Simulation summary

At the r2SCAN meta-GGA level, a (110) surface slab of MgRuGa (about 14 Å thick) shows a work function of 4.2 eV.